Within r2SCAN, one added atom of sodium in MoSi₂ in I4/mmm (having replaced one Si by kick-out, that Si pushed off its site) is found to have an atomic magnetic moment of sodium of 0 μB, a defect relaxation volume of 23.5 Å3, a minimum Na-Si distance of 2.24 Å and a minimum Na-Mo distance of 2.49 Å.

A Na_Ta center in Ta₂C in P-3m1 was studied in r2SCAN, where its atomic magnetic moment of sodium equals 0 μB, its defect relaxation volume equals 2.7 Å3, its minimum Na-C distance equals 2.35 Å and its minimum Na-Ta distance equals 2.98 Å.